Computed values

crystal & space group & case & method & result \\
\hline
Cu3Au-type PtNi₃ & - & - & PBEsol+SOC & near-Fermi-level density of states (DOS, window half-width ≈ 0.2 eV) 1.672 states/eV per atom; largest local magnetic moment (spin contribution) 0.635 μB; max. abs. orbital moment on a single atom 0.096 μB \\
Ru₃CuGa₄ & R3̄m, rhombohedral & at 4 GPa & MS-PBEl & near-Fermi-level density of states (DOS, window half-width ≈ 0.2 eV) 0.248 states/eV per atom \\